First-principles data

cubic MgZn₃Se₄ in P-43m, Pd substituting for Zn (Pd_Zn), chemically ordered alloy; r²SCAN with HSE06 band edges (remark: such peaks were too low in GaN); emission peak energy for radiative hole capture in charge state -1 1.30 eV
hexafluoroacetylacetone (enol) adsorbed on bare Ti(0001), coverage 0.84 per nm², intact; vdW-DF2 (remark: the same calculation in r2SCAN+rVV10 missed its lab check; at best metastable, as a reacted form is lower in r2SCAN+rVV10); binding energy to the surface (negative if bound) -4.25 eV
hydroxylated rutile SnO₂(110) with surface densities of 4.7 terminal and 4.7 bridging OH per nm², C atom (in C2H5Zn; bonded to 3 H and C) of the adsorbed product of the step O-H* + ZnEt2 → O-ZnEt* + C2H6, θ = 0.78 nm⁻²; PBEsol ΔSCF on r²SCAN+rVV10 geometries (remark: its lab check passed, but had no case like this; the product may have lower forms); C 1s core-level binding energy (CLBE, from the surface's pre-adsorption vacuum level, aligned to one measured peak) 289.47 eV
amorphous InGaZnO_x (In/Ga/Zn molar ratio 1/4/1), O atom (bonded to 3 Ga; 3.76 Å from the defect) at an O vacancy holding two H (charge 0; as two H on metals; the missing O was bonded to 1 In, 1 Ga and 2 Zn; nearest metals Zn at 1.9 Å, Zn at 2.0 Å, In at 2.2 Å, Ga at 2.3 Å and Ga at 3.6 Å); LAK on r²SCAN geometries (remark: such values missed their lab check; a learned potential made the glass; includes a lasting rearrangement of the glass); ¹⁷O quadrupolar coupling constant C_Q 5.85 MHz
dissociation of adsorbed Co(CH₂CHCH₂)(CO)₃ into Co(CH₂CHCH)(CO)₃* and H* on the Co/Si-terminated (100) surface of CoSi at a H precoverage of 15.4 nm⁻², A = 1.56 nm²; r²SCAN+rVV10//rev-vdW-DF2 (remark: the same calculation in rev-vdW-DF2 missed its lab check on clean surfaces' barriers; an adsorbed state may be short-lived; the slab's lower magnetic state isn't used); activation energy from the adsorbed reactant 0.69 eV
hafnon (HfSiO₄), Si-Al pair (Si_Hf–Al_Si), charge -2, spin 1/2, about C1 symmetry, nucleus: O with 1 Si at 1.59 Å and 1 Hf at 2.07 Å, 2.75 Å from the atom with the most spin; HSE06 hybrid DFT; local p-channel spin population (PAW-sphere projection) 0.021 electrons
Ge in Fd-3m, ordered S-for-Ge substitution (1 per 16 Ge sites), charge-neutral Ge₁₅S cell with F-43m symmetry; r2SCAN meta-GGA; average lattice parameter a referred to the host unit cell 5.710 Å
Si(100)-(2×1):H (one H per dimer atom) after exchange of 3.4 H per nm² for F, one impact of a neutral 25 eV Ar atom, normal-incidence trajectory, lateral offset 1.44 Å from F (1.5 Å above top) and 1.75 Å from Si (at top), T = 0 K, depths from the top host atom (positive into the slab); r²SCAN molecular dynamics (remark: one trajectory, not a mean); instantaneous penetration depth of the projectile at 1.2 fs -4.34 Å; instantaneous penetration depth of the projectile at 7.1 fs -3.69 Å; instantaneous penetration depth of the projectile at 13 fs -3.04 Å; instantaneous penetration depth of the projectile at 19 fs -2.41 Å; instantaneous penetration depth of the projectile at 25.4 fs -1.81 Å; instantaneous penetration depth of the projectile at 32.1 fs -1.20 Å
the fifth transition state in the aqueous cleavage of the Si-O bond of Si(NH2)3-OSiH3 (a cluster model of silicon oxynitride) by HF with H3PO4, 3 further explicit waters, etchant at 1 mol/L, its parts already together, associative path; at this point: Si-O breaks and 2 H transfers; ωB97M-V/SMD//B3LYP-D4; Wiberg bond order between the central Si and the leaving O 0.05; q_IAO(central Si) 1.86 e; IAO partial charge of the leaving oxygen atom -0.92 e
SiO2 on Si0.75Ge0.25(110) strained to Si, Si dangling bond (backed by three Si, a centre of the Pb family) near the interface, 0.7 Å into the Si0.75Ge0.25 from interface 2, total charge 0, reaction: Si-H → H in one of that atom's back bonds; HSE06 hybrid DFT (remark: one path at one site in one model; the end is hardly a minimum; this method missed its lab check); back-reaction barrier, Eb,rev 0.01 eV; ΔE_rxn 1.99 eV
hydroxylated monoclinic HfO2(-111), with 2.3 terminal OH and 2.3 bridging OH per nm², O atom (in C2H6GaO; bonded to H and Ga, and to Hf of the surface) of the adsorbed product of the step O-GaEt2* + H2O → O-GaEt(OH)* + C2H6 (earlier: GaEt3 binds at O-H and loses Et as C2H6), coverage 0.76 per nm²; r²SCAN ΔSCF on r²SCAN+rVV10 geometries (remark: not checked against measurements; the product may have lower forms); O 1s binding energy shift relative to O bonded to 2 H in gas-phase H₂O -2.72 eV; initial-state component of the O 1s binding energy shift with respect to O coordinated by 2 H atoms in gaseous H₂O 0.42 eV; core-hole screening part of the O 1s CLS relative to O coordinated to 2 H in an isolated H₂O molecule -3.14 eV
H diffusion along the coincidence interface of Cu(111) with Ta-terminated trigonal Ta2N(0001), matched at 13:9 surface cells, rotated by 13.9°, Ta2N strained by -1.2% and -1.2%; r2SCAN meta-GGA (remark: this method missed its lab check; an idealized interface); energy difference between substitutional H and the most stable state of H there 0.43 eV; interstitial H energy relative to the most stable H site there 0.00 eV
the reactant complex of the gas-phase insertion TiBr4 + SiHCl → Ti(SiHBrCl)Br3, singlet; ωB97M-V//ωB97X-D3(BJ) (remark: not checked against measurements); H_rel (298 K, separated reactants as zero) -57.6 kJ mol⁻¹
HNMe2 adsorbed on chlorinated α-Al2O3(0001), with 5.1 terminal Cl and 5.1 bridging OH per nm², molecular adsorbate, areal density 0.73 nm⁻²; r²SCAN+rVV10 (remark: not checked against measurements; distant slab atoms move, so it may depend on the cell's size; at best metastable, as a reacted form is lower in r2SCAN+rVV10); binding energy to the surface (negative if bound) -1.10 eV
dried amorphous SiO2, with strained, exposed Si and 1.4 free OH per nm², reaction O-H* + AlMe3 → O-AlMe2* + CH4 (first ligand exchange), surface supercell of 1.45 nm²; r²SCAN+rVV10 (remark: one patch of a glass that a learned potential made); zero-point energy correction to the activation energy from the adsorbed state -0.07 eV; ZPE(TS) − ZPE(separated reactants) -0.03 eV; change in the pre-reaction adsorption energy on including ZPE 0.04 eV; ΔZPE of reaction (separated reactants → separated products) 0.05 eV
amorphous Al2O3 on bixbyite In2O3(001), O atom (bonded to 3 Al at 1.73 to 1.90 Å; 2.2 Å from the defect's centre; 2.4 Å into the amorphous Al2O3 from the interface) at an O vacancy (charge 0; 1.9 Å into the amorphous Al2O3 from the interface) in a stack; r²SCAN ΔSCF on HSE06 geometries (remark: atoms' shifts narrowly missed their lab check; one small model of the interface; includes this model's interface dipole); core-level O 1s binding-energy shift (relative to the mean line inside the bixbyite In2O3 without the defect) 0.83 eV
HfZrO₄ in Pc, W-Si pair (W_Hf–Si_Hf), ordered alloy, ground-state structure in each charge state; HSE06 hybrid DFT (remark: the supercell may bias an open shell's anisotropy; not checked against measurements); dΔE_f/dε for (001) in-plane biaxial strain (positive in tension), q = +1, εF = 0 at the VBM -53 meV/%; strain derivative of the defect formation energy under uniaxial tension along [100], charge state +1, Fermi level at the VBM -91 meV/%
HfO₂ (polar orthorhombic Pca2₁) doped with Ba on 6.25% of the cation sublattice and charge-balanced by vacancies on 3.12% of O sites, in-plane lattice fixed to the polar phase's (001) plane at +2% biaxial strain, most stable orientation of this phase, one Hf₃₀Ba₂O₆₂ special quasirandom structure; GGA-PBEsol (remark: not checked against measurements); total energy difference with respect to the Pca2_1 ferroelectric film -18.2 meV per formula unit
GaN, F-Li pair (Fᵢ–Li_Ga), charge -2, spin 1/2, about Cs symmetry, nucleus: F with 1 Li at 1.76 Å, part of the defect, 2.18 Å from the atom with the most spin; HSE06 hybrid DFT (remark: in a test radical the isotropic part was over 25% off the all-electron value); principal fluorine-19 hyperfine coupling closest to zero 123 MHz; intermediate-magnitude principal value of the ¹⁹F hyperfine tensor 126 MHz; ¹⁹F hyperfine A-tensor eigenvalue with the largest absolute value 622 MHz; core-polarisation correction to a_iso(¹⁹F) -112 MHz
amorphous InGaZnO_x (In/Ga/Zn molar ratio 2/1/3), Zn atom (bonded to 4 O; 3.98 Å from the defect) (the higher in coupling of 2 such) at an O vacancy (charge +2; the missing O was bonded to 3 In and 1 Zn; nearest metals In at 2.2 Å, Zn at 2.4 Å, In at 2.4 Å, In at 2.5 Å and Zn at 2.8 Å); LAK on r²SCAN geometries (remark: such values missed their lab check; a learned potential made the glass); C_Q (e²qQ/h) of ⁶⁷Zn 40.8 MHz
gas-phase reaction Cu(C5Me5) → Cu + C5Me5; a collision-limit estimate on CCSD(T)//PBE0-D3(BJ) (remark: not checked against measurements; the program warned about an electronic state); maximum possible log10 k∞ at 200 °C, k∞ in s⁻¹ -7.9; maximum possible log10 k∞ at 300 °C, k∞ in s⁻¹ -3.6; maximum possible log10 k∞ at 400 °C, k∞ in s⁻¹ -0.6
single Ta atom adsorbed on W(100); r²SCAN+rVV10 (remark: the slab's magnetism may be an artefact); nearest-neighbour distance to W at the preferred adsorption site 2.61 Å; height h at the preferred adsorption site, above the top atom of the clean surface 1.48 Å; q_Bader at the most stable adsorption site 0.11 e; magnitude of the adatom's Hirshfeld magnetic moment (spin only) at the lowest-energy site 0.01 μ_B
Se-for-anion substituted Pca21 Hf₀.₅Zr₀.₅O₂, 3.12% of the anion sites, zero stress, single Hf₁₆Zr₁₆O₆₂Se₂ SQS cell, homogeneous polarization switching with polar and spacer layers interchanged; HSE06 on r²SCAN+rVV10 geometries; calculated energy band gap (at the transition state) 3.43 eV
extra O atom at an interstitial site near the amorphous La₂O₃/amorphous SiO₂ interface, interface 1, depth 5.3 Å into a-La₂O₃, CN(La) = 3 and CN(O) = 1 for charge +2, CN(La) = 4 for charge -2; HISS (remark: one site in one model; the same calculation in HSE06 missed its lab check); effective correlation energy U_eff at charge state +1 -1.32 eV